Calculated properties

When perovskite calcium ferrate(IV) (Pnma) is calculated with DFT (r2SCAN), the formation enthalpy is -2.28 eV per atom.